Q: What does MACE-MPA-0 (machine-learned potential) give for Mg3Zn2Se5 in C2/m (remark: without LO-TO splitting)?
A: The highest-frequency Γ mode without LO–TO splitting is 249 cm⁻¹.